When substitutional B on the C site with added H near the SiO2/4H-SiC{0001} interface (in the 4H-SiC, 3.8 Å away from interface 1 with SiO2, Si face (0001)) is calculated with HSE06 hybrid DFT (remark: one site in one model), the total spin magnetisation in charge state 0 is 0.00 μ_B.